Simulation summary

HSE12s gives Ba at the Sr position (site 2 of 2) in O9 Sc1 Sr3 Ta2 in P-3m1 (1 out of 6) a density of states within about 0.4 eV of the Fermi energy of 0.178 states/eV per atom.

r2SCAN+SOC predicts that Sn at the As position in As1 P1 Sb2 Sc4 in P2/m (1 out of 4) has a density of states within about 0.4 eV of the Fermi energy of 0.222 states/eV per atom.

DFT (LDA) predicts that Y8GeP3Te4 in R-3m has a density of states within about 0.4 eV of the Fermi energy of 0.328 states/eV per atom.

hybrid DFT (HSE06) predicts that Ga at the B position in B6 Y1 in Pm-3m (1 out of 24) has a density of states within about 0.4 eV of the Fermi energy of 0.111 states/eV per atom.

DFT (PBEsol) predicts that a neutral Fe vacancy in Fe1 Mn7 in Fm-3m (32-atom host supercell) has a density of states within about 0.4 eV of the Fermi energy of 1.459 states/eV per atom and a maximum local spin moment of 1.112 μB.

DFT (r2SCAN) predicts that Fe6 Ga1 Ir1 in R-3m has a density of states within about 0.4 eV of the Fermi energy of 0.475 states/eV per atom, a DOS spin polarization near E_F of -26.19 % and a maximum local spin moment of 3.028 μB.

AM05 gives a neutral Ti-on-Au antisite in Ti6PtAu in Pm-3 (32-atom cell) a density of states within about 0.4 eV of the Fermi energy of 1.327 states/eV per atom.

hybrid DFT (HSE06) predicts that Ag at the Ru position in Co1 Cu2 Ru1 in P4/mmm (1 out of 9) has a density of states within about 0.4 eV of the Fermi energy of 0.439 states/eV per atom, a DOS spin polarization near E_F of -18.41 % and a maximum local spin moment of 2.262 μB.

DFT (PBEsol) gives B1 In4 N1 P4 in Cm a density of states within about 0.4 eV of the Fermi energy of 0.060 states/eV per atom.

DFT (r2SCAN) predicts that a neutral Ag vacancy (next to 4 Ag, 6 Au and 2 Cu) in Ag6 Au5 Cu1 in Immm (36-atom host supercell) has a density of states within about 0.4 eV of the Fermi energy of 0.255 states/eV per atom.

hybrid DFT (HSE06) predicts that FeSi-type PtAl has a density of states within about 0.4 eV of the Fermi energy of 0.191 states/eV per atom.

SCAN+rVV10 predicts that a neutral Ge vacancy (next to 2 Ge, 1 Mo and 5 Pt) in Ge2 Mo1 Pt2 Si1 in Pmc2_1 (24-atom host supercell) has a density of states within about 0.4 eV of the Fermi energy of 0.307 states/eV per atom.

hybrid DFT (HSE06) gives Fe3 Ni5 Pt2 in P4/mmm a density of states within about 0.4 eV of the Fermi energy of 0.427 states/eV per atom, a DOS spin polarization near E_F of -45.03 % and a maximum local spin moment of 3.383 μB.

hybrid DFT (HSE06) gives Re at the W position in chi-WCo3 (1 out of 6) a density of states within about 0.4 eV of the Fermi energy of 0.441 states/eV per atom, a DOS spin polarization near E_F of 26.28 %, a total spin moment m_s of the cell of 15.76 μB and a maximum local spin moment of 1.217 μB.

vdW-DF3-opt1 predicts that a neutral Au vacancy (site 7 of 7) in Au11 Pt1 Sr1 in P-1 (26-atom host supercell) has a density of states within about 0.4 eV of the Fermi energy of 0.288 states/eV per atom.

DFT (PBEsol) gives a neutral As-on-In antisite (site 1 of 4) in In4GaAsSb4 in R3m (30-atom cell) a density of states within about 0.4 eV of the Fermi energy of 0.126 states/eV per atom.